Simulation summary

[r²SCAN] Ba2VO4 (space group I4/mmm, No. 139), under biaxial strain of +3% in the (100) plane: highest spin magnetic moment among all atomic sites = 0.854 μB, ΔE vs. the undeformed cell = 14.90 meV/atom, avg. in-plane stress (+ = tension) = 4.835 GPa
[r²SCAN] MgGa4As4Se (space group R3m): E_form = -0.62 eV/atom